First-principles data

Task: estimate the ωB97M-V//ωB97X-D3(BJ) result for the gas-phase dissociative ionization e⁻ + La(iPrCp) → La⁺ + iPrCp + 2 e⁻ (remark: not checked against measurements; a ground state's spin is unsure; spin-contaminated; an atom's spin-orbit lowering may be too small).
Answer: reaction threshold energy from thermochemistry at 0 K 9.52 eV

Task: estimate the CCSD(T)//ωB97X-D3(BJ) result for the N2⁺ + Mo(CO) + 2e⁻ fragmentation channel of gas-phase Mo(CO)(N2) under electron impact (remark: not checked against measurements; a ground state's spin is unsure).
Answer: reaction threshold energy from thermochemistry at 0 K 16.25 eV

Task: estimate the r2SCAN-D4//ωB97X-D3(BJ) result for the gas-phase dissociative ionization e⁻ + TiCl(OMe) → Ti(OMe)⁺ + Cl + 2 e⁻ (remark: not checked against measurements).
Answer: reaction threshold energy from thermochemistry at 0 K 11.34 eV

Q: What does CCSD(T)//ωB97X-D3(BJ) give for the process SiOI(g) + e⁻ → SiO(g) + I⁺(g) + 2e⁻ (remark: not checked against measurements)?
A: The reaction threshold energy from thermochemistry at 0 K is 10.68 eV.

Q: What does B2GP-PLYP-D3(BJ)//ωB97X-D3(BJ) give for the gas-phase dissociative ionization e⁻ + GeCpMe3 → GeCpMe2 + CH3⁺ + 2 e⁻ (remark: not checked against measurements)?
A: The reaction threshold energy from thermochemistry at 0 K is 13.14 eV.

Q: What does PBE0-D3(BJ)//ωB97X-D3(BJ) give for the gas-phase dissociative electron attachment e⁻ + Ge(tBu)Cl3 → Ge(tBu)Cl2⁻ + Cl (remark: not checked against measurements)?
A: The reaction threshold energy from thermochemistry at 0 K is 1.23 eV.

Q: What does CCSD(T)//ωB97X-D3(BJ) give for the gas-phase ion-pair formation e⁻ + SH(OiPr) → SH⁻ + OiPr⁺ (rearranged) + e⁻ (remark: not checked against measurements)?
A: The reaction threshold energy from thermochemistry at 0 K is 6.03 eV.

Q: What does ωB97M-V//ωB97X-D3(BJ) give for the gas-phase ion-pair formation e⁻ + InCl2(NEtMe) → InCl(NEtMe)⁺ (rearranged) + Cl⁻ + e⁻ (remark: not checked against measurements)?
A: The reaction threshold energy from thermochemistry at 0 K is 7.17 eV.

Task: estimate the CCSD(T)//ωB97X-D3(BJ) result for the gas-phase dissociative ionization e⁻ + AlMe2(nBu) → AlMe2⁺ + nBu + 2 e⁻ (remark: not checked against measurements).
Answer: reaction threshold energy from thermochemistry at 0 K 9.54 eV

Q: What does B2GP-PLYP-D3(BJ)//ωB97X-D3(BJ) give for the gas-phase dissociative electron attachment e⁻ + MoCpCl → MoCl + Cp⁻ (remark: not checked against measurements)?
A: The reaction threshold energy from thermochemistry at 0 K is 2.29 eV.

Task: estimate the PBE0-D3(BJ)//ωB97X-D3(BJ) result for the gas-phase dissociative electron attachment e⁻ + MeNO2 → CH2NO2⁻ + H (parent molecule: nitromethane) (remark: not checked against measurements).
Answer: reaction threshold energy from thermochemistry at 0 K 1.77 eV

Task: estimate the PBE0-D3(BJ)//ωB97X-D3(BJ) result for the gas-phase ion-pair formation e⁻ + MoCp(CO)3 → MoCp(CO)2⁻ + CO⁺ + e⁻ (remark: not checked against measurements).
Answer: reaction threshold energy from thermochemistry at 0 K 14.60 eV

Q: What does B2GP-PLYP-D3(BJ)//ωB97X-D3(BJ) give for the gas-phase dissociative ionization e⁻ + InMe(OAc) → In(OAc) + CH3⁺ + 2 e⁻ (remark: not checked against measurements)?
A: The reaction threshold energy from thermochemistry at 0 K is 10.40 eV.

Task: estimate the B2GP-PLYP-D3(BJ)//ωB97X-D3(BJ) result for the gas-phase dissociative ionization e⁻ + CuCl(PMe3) → Cu(PMe3) + Cl⁺ + 2 e⁻ (remark: not checked against measurements).
Answer: reaction threshold energy from thermochemistry at 0 K 18.09 eV

Q: What does ωB97M-V//ωB97X-D3(BJ) give for the electron-attachment-induced fragmentation of vapor-phase HCS into CH⁻ and neutral S (remark: not checked against measurements)?
A: The reaction threshold energy from thermochemistry at 0 K is 4.80 eV.

Task: estimate the PBE0-D3(BJ)//ωB97X-D3(BJ) result for the gas-phase dissociative ionization e⁻ + Nb(OEt) → Nb⁺ + OEt + 2 e⁻ (remark: not checked against measurements; an atom's spin-orbit lowering may be too small; a structure keeps a stray imaginary mode).
Answer: reaction threshold energy from thermochemistry at 0 K 10.89 eV